Computed values

- YScZnIn (P42/mmc, No. 131): r²SCAN+SOC density of states within about 0.4 eV of the Fermi level 0.650 states/eV per atom